Simulation summary

compound & symmetry & functional & result \\
\hline
YAuSe$_2$ (yttrium gold selenide) & Pmn2$_1$ & r²SCAN+rVV10 & average QTAIM charge of Y 2.00 e; average QTAIM charge of Au -0.12 e; average QTAIM charge of Se -0.94 e \\
triiron tetraselenide (Fe$_3$Se$_4$) & C2/m & r²SCAN & average QTAIM charge of Fe 0.86 e; average QTAIM charge of Se -0.64 e \\
intermetallic Ba$_6$PdAu$_2$ & P2$_1$/c & r²SCAN & average QTAIM charge of Ba 0.86 e; average QTAIM charge of Pd -1.71 e; average QTAIM charge of Au -1.73 e \\
Ce$_2$NOSe & P3m1 & r²SCAN & average QTAIM charge of Ce 2.03 e; average QTAIM charge of O -1.30 e; average QTAIM charge of N -1.56 e; average QTAIM charge of Se -1.20 e \\
RbSrInTe$_3$ (rubidium strontium indium telluride) & Cmcm & r²SCAN+rVV10 & average QTAIM charge of Rb 0.81 e; average QTAIM charge of Sr 1.48 e; average QTAIM charge of In 0.73 e; average QTAIM charge of Te -1.00 e \\
intermetallic Hf$_2$NiCu$_3$In$_2$ & P3m1 & r²SCAN & average QTAIM charge of Hf 1.57 e; average QTAIM charge of Ni -0.92 e; average QTAIM charge of Cu -0.72 e; average QTAIM charge of In -0.03 e \\
intermetallic CaGa$_4$Al$_2$ & Cmcm & r²SCAN & average QTAIM charge of Ca 1.37 e; average QTAIM charge of Ga -0.94 e; average QTAIM charge of Al 1.20 e \\
SrMgCu$_2$Ge$_2$ (strontium magnesium copper germanide) & P-3m1 & r²SCAN & average QTAIM charge of Sr 1.36 e; average QTAIM charge of Mg 1.62 e; average QTAIM charge of Cu -0.50 e; average QTAIM charge of Ge -0.99 e \\
SrFe$_2$P$_2$ (strontium iron phosphide) & I4/mmm & r²SCAN & average QTAIM charge of Sr 1.44 e; average QTAIM charge of Fe 0.49 e; average QTAIM charge of P -1.21 e \\
V2Ni9Al & P4/mmm & r²SCAN & average QTAIM charge of V 1.16 e; average QTAIM charge of Ni -0.48 e; average QTAIM charge of Al 2.00 e \\
Cu5Ge2Se7 & C2 & r²SCAN & average QTAIM charge of Cu 0.45 e; average QTAIM charge of Ge 0.93 e; average QTAIM charge of Se -0.58 e \\
Pd9AuIn2 & P4/mmm & r²SCAN & average QTAIM charge of Pd -0.17 e; average QTAIM charge of Au -0.16 e; average QTAIM charge of In 0.86 e \\
Ba$_2$O$_6$SrTe & C2/m & r²SCAN & average QTAIM charge of Ba 1.60 e; average QTAIM charge of Sr 1.60 e; average QTAIM charge of Te 3.41 e; average QTAIM charge of O -1.37 e \\
P$_2$STe$_3$Y$_6$ & C2/m & r²SCAN+rVV10 & average QTAIM charge of Y 1.72 e; average QTAIM charge of P -2.14 e; average QTAIM charge of Te -1.42 e; average QTAIM charge of S -1.75 e \\
La2Ir4GeAs3 & P-4m2 & r²SCAN & average QTAIM charge of La 1.60 e; average QTAIM charge of Ir -0.81 e; average QTAIM charge of Ge 0.33 e; average QTAIM charge of As -0.10 e \\
intermetallic Sc$_2$Au$_2$Zn & P4/mbm & r²SCAN & average QTAIM charge of Sc 1.66 e; average QTAIM charge of Au -1.61 e; average QTAIM charge of Zn -0.10 e \\
AgMg$_2$Nb$_2$O$_8$ (silver magnesium niobium oxide) & P-1 & r²SCAN & average QTAIM charge of Ag 1.15 e; average QTAIM charge of Mg 1.76 e; average QTAIM charge of Nb 2.83 e; average QTAIM charge of O -1.29 e \\
NbNiTe$_2$ (niobium nickel telluride) & P2$_1$/c & r²SCAN+rVV10 & average QTAIM charge of Ni -0.26 e; average QTAIM charge of Nb 1.15 e; average QTAIM charge of Te -0.44 e \\
C15H12N10O2 & P-1 & r²SCAN+rVV10 & average QTAIM charge of C 0.70 e; average QTAIM charge of H 0.23 e; average QTAIM charge of O -1.25 e; average QTAIM charge of N -1.08 e \\
InPa2Se6 & C2/m & r²SCAN+rVV10 & average QTAIM charge of In 1.18 e; average QTAIM charge of Pa 2.11 e; average QTAIM charge of Se -0.90 e \\
Ba$_2$MgS$_3$ (barium magnesium sulfide) & Pnma & r²SCAN+rVV10 & average QTAIM charge of Ba 1.48 e; average QTAIM charge of Mg 1.65 e; average QTAIM charge of S -1.54 e \\
C$_{12}$H$_{14}$BrCuN$_2$ & P-1 & r²SCAN+rVV10 & average QTAIM charge of N -1.32 e; average QTAIM charge of H 0.06 e; average QTAIM charge of Cu 0.61 e; average QTAIM charge of C 0.15 e; average QTAIM charge of Br -0.70 e \\
H$_2$O$_4$SiYb & P2$_1$/c & r²SCAN+rVV10 & average QTAIM charge of Yb 1.67 e; average QTAIM charge of H 0.67 e; average QTAIM charge of Si 3.30 e; average QTAIM charge of O -1.57 e \\
Mg3VRh4 & P4/mmm & r²SCAN & average QTAIM charge of Mg 1.58 e; average QTAIM charge of V 1.23 e; average QTAIM charge of Rh -1.49 e \\